Calculated properties

With HSE06, we obtain for ordered Mg$_{0.25}$Cd$_{0.25}$Hg$_{0.5}$Te in P4mm a calculated E$_{gap}$ of 0.00 eV.

With PBEsol, we obtain for ordered Ba$_{0.5}$Ca$_{1.5}$Rh$_3$Cu in R3m a density of states N(E) averaged over approximately E$_F$ ± 0.4 eV of 0.935 states/eV per atom.

With MACE-MPA-0 (machine-learned potential), we obtain for NbMoW$_5$ in Cm (+3% (001) biaxial strain) a cell volume per atom of 16.8 Å^3/atom.

Calculations on CaNiSi$_2$ in R-3m with r2SCAN yield a Θ$_D$ (elastic) of 486.6 K.